Within HSE06 on r2SCAN+rVV10 geometries, an unsupported 6-cation-layer Hf0.5Zr0.5O2 (110) slab cleaved from the tetragonal P42/nmc phase (indices based on a 3.6 × 3.6 × 5.2 Å unit cell, alternating Hf/Zr layers, 1 extra O (peroxo) per 26 Å² on each side) (remark: not checked against measurements; the bare film is only metastable; it may have no barrier to the lower form; only metastable) is found to have a surface peroxide formation energy E_f per extra O atom (bare slab reference, O2 reservoir, negative if favorable) of 0.020 eV and an ionisation energy minus that of the adsorbate-free film (taken from the bulk valence band edge, mean of both sides) of -0.20 eV.